First-principles data

- hydroxylated α-cristobalite SiO2(101) (4.9 single silanols/nm²), reaction O-[C3H9Si]* + HfCl4 → O-HfCl3* + [C3H9Si]Cl at a full inhibitor layer of (dimethylamino)trimethylsilane (bound by SiMe3(NMe2) + H* → SiC3H9* + C2H7N; 2.5 per nm²), less one molecule per cell,, cell footprint 1.63 nm²: HSE06-D3(BJ)//r2SCAN+rVV10 (remark: not checked against measurements) transition-state energy (relative to the separated reactants) 1.00 eV, activation barrier (from the adsorbed state) 2.23 eV, reaction energy (from the separated reactants to the adsorbed products) -0.88 eV, reaction energy (from the separated reactants to the separated products) -0.17 eV